First-principles data

crystal & case & functional & d(H–N) for the bond formed by the reaction [Å] & hydrogen-nitrogen bond order from Mayer analysis for the bond that the reaction forms \\
\hline
product complex (PC) for SiH$_3$N(CH$_3$)$_2$ + CH$_3$C(O)OH → SiH$_3$OC(CH$_3$)(O) + HN(CH$_3$)$_2$ (protolysis, gas phase) & spin singlet & ωB97X-D3(BJ) & 1.02 & 0.95 \\